[LDA] IrNiO4 in P2/c, (001) surface, 5.0 Å film: magnetic moment = 0.00 μB/atom
[PBEsol] CoFeSb₄ in #10, (110) slab, 8.4 Å thick film (remark: doubtful): magnetic moment = 0.06 μB/atom